| Crystal | System | Theory | Remark | Result |
|---|---|---|---|---|
| adlayer of atomic Pt on Si-terminated PtSi(011) (axes b < a < c) | lateral cell area: 1.58 nm² | rev-vdW-DF2 | the surface itself rearranges; may be far too high, as forms that rebuild the surface were set aside | electron work function at a surface coverage of 17.7 nm⁻² 5.58 eV; average QTAIM (Bader) charge per adsorbate at 17.7 nm⁻² -0.28 e |
| indium zinc oxide (amorphous, 1 In per 3 Zn) | O atom (bonded to 2 In and 2 Zn; 3.17 Å from the defect) at an O vacancy (charge +2; the missing O was bonded to 4 In; nearest metals In at 2.2 Å, In at 2.5 Å, In at 2.6 Å, In at 2.6 Å and Zn at 2.9 Å) | HSE06 on r2SCAN geometries | such values missed their lab check; a learned potential made the glass | ¹⁷O C_Q 2.57 MHz |
| β-Si$_{3}$N$_{4}$ | Fe substituting for Si, charge -2, spin 2, about Cs symmetry, nucleus: Si with 4 N at 1.66 to 1.76 Å, 3.14 Å from the atom with the most spin, mean of 2 alike | r2SCAN on HSE06 geometries | - | Voronoi atomic spin population ρ 0.013 electrons |
| clean Si(001)-(2×1) with rebonded SB steps | reaction PH3(g) → PH2* + H* (dissociative adsorption) at two neighbouring rebonded atoms at a step's foot (bare Si and bare Si), lateral cell area of 4.73 nm² | HSE06-D3(BJ)//r2SCAN+rVV10 | not checked against measurements; other bonds change too; the steps were kept buckled, though a level form with spins is lower in some methods | adsorption energy prior to reaction, negative for binding -1.51 eV |
| GaSb | Zn substituting for Ga | r2SCAN+rVV10 with HSE06 band edges | this method missed its lab check | most positive stable charge state 0.00 e; lowest thermodynamically stable charge state -1 e |
| nonpolar orthorhombic Pbcn HfO$_{2}$ co-doped with 3.12% La on the cation sublattice and 1.56% F on the anion sublattice | cell and ions relaxed to zero stress, single Hf$_{31}$LaO$_{63}$F SQS cell | HSE06 on r2SCAN+rVV10 geometries | not checked against measurements | calculated VBM–CBM gap (counting any defect levels) 6.45 eV |
| V_O in TiN(001)/m-HfO$_{2}$(010)/TiN(001) with 3.7 additional O/nm² | in monoclinic HfO$_{2}$, 4.7 Å from the outermost electrode layer at interface 2, site with 3 Hf nearest neighbours, areal density 9.4×10¹³ cm⁻² | r2SCAN meta-GGA | one site in one model; only metastable here | charge state of the defect when the electrode sets the Fermi level 1 e; ΔN$_{Bader}$ of the electrode due to the defect (positive for electrons gained) 0.54; shortest Hf-Hf distance across the vacancy 3.56 angstrom |
| polar orthorhombic (Pca21) ZrO2 with Ca on 9.38% of the cation sites and compensating vacancies on 4.69% of the O sites | stress-free, one quasi-random Zr29Ca3O61 cell | HSE06 hybrid DFT | not checked against measurements; the polar phase is strongly distorted | a-axis lattice constant 5.217 angstrom; unit-cell edge b 5.115 angstrom; c lattice parameter 5.120 angstrom |